Calculated properties

According to rev-vdW-DF2, Ru(chd)(CO)3 adsorbed on Al/Ru-terminated RuAl(110) (chd: 1,3-cyclohexadiene) has a shortest Ru-Al distance (adsorbate Ru, surface Al) of 2.67 Å, a minimum Ru-Ru bond length between adsorbate and surface of 2.82 Å, a shortest C-Ru distance (adsorbate C, surface Ru) of 2.00 Å, a shortest C-Al distance (adsorbate C, surface Al) of 2.28 Å, a shortest O-Ru distance (adsorbate O, surface Ru) of 2.19 Å and a r_max(Ru–C), adsorbate-internal bonds of 2.38 Å.